crystal, space group, method, result
GeSi₂As₃, #12, r²SCAN+rVV10, electron mass within layers 0.30 m_e; electron density of states mass 0.91 m_e; effective density of conduction states at 300 K 2.2e+19 per cm³; distance to the next conduction band 0.59 eV; hole mass 0.54 m_e; hole mass within layers 0.76 m_e
TaWTeSe₃, #6, r²SCAN+rVV10, electron mass within layers 0.83 m_e; electron density of states mass 2.8 m_e; effective density of conduction states at 300 K 1.2e+20 per cm³; distance to the next conduction band of its spin 1.52 eV; hole mass 1.2 m_e; hole mass within layers 0.83 m_e
NiPSe3, C2/m, r²SCAN+rVV10, electron mass within layers 1.5 m_e; electron density of states mass 2.4 m_e; effective density of conduction states at 300 K 9.2e+19 per cm³; distance to the next conduction band of its spin 0.06 eV; hole mass 1.5 m_e; hole mass within layers 1.5 m_e
V₃SI₃Br₄, #8, r²SCAN+U+rVV10, electron mass within layers 5.6 m_e; electron density of states mass 5.2 m_e; effective density of conduction states at 300 K 3e+20 per cm³; distance to the next conduction band of its spin 0.07 eV; distance to the conduction bottom of the other spin 1.32 eV; hole mass 2.3 m_e
C₁₂H₈Ag₃N₃O₇, #2, r²SCAN+rVV10, electron mass within layers 4.3 m_e; electron density of states mass 3.9 m_e; effective density of conduction states at 300 K 1.9e+20 per cm³; distance to the next conduction band 0.14 eV; hole mass 13 m_e; hole mass within layers 14 m_e
LiSbAt4, C2/m, r²SCAN+rVV10, electron mass within layers 0.19 m_e; electron density of states mass 0.24 m_e; effective density of conduction states at 300 K 3e+18 per cm³; distance to the next conduction band 0.64 eV; hole mass 0.75 m_e; hole mass within layers 0.69 m_e
P2Se3, P21/c, r²SCAN+rVV10, electron mass within layers 1.5 m_e; electron density of states mass 3.1 m_e; effective density of conduction states at 300 K 1.4e+20 per cm³; distance to the next conduction band 0.00 eV; hole mass 1.6 m_e; hole mass within layers 1.3 m_e
UTiBr₆, #12, r²SCAN+U+rVV10, electron mass within layers 1.6 m_e; electron density of states mass 5.5 m_e; effective density of conduction states at 300 K 3.2e+20 per cm³; distance to the next conduction band of its spin 0.40 eV; hole mass 2.7 m_e; hole mass within layers 1.9 m_e